Calculated properties

Zr₅Sn₃Si (0001) surface [P6₃/mcm, No. 193] / DFT-r2SCAN / WF 3.46 eV